| compound | space group | method | result |
|---|---|---|---|
| Zr6InAl | P4/mmm | r2SCAN | Zr–Al nearest-neighbor distance 3.09 Å; nearest-neighbour Zr–Zr distance 3.09 Å; Zr–In nearest-neighbor distance 3.13 Å |
| WMo2Cr3 | Cmmm | r2SCAN | volume-specific absorption cross-section σ_abs/V of a small sphere in H₂O (400–700 nm) 8.0 μm²/μm³; volume-specific absorption cross-section σ_abs/V of a small sphere in H₂O (700–1350 nm) 3.3 μm²/μm³ |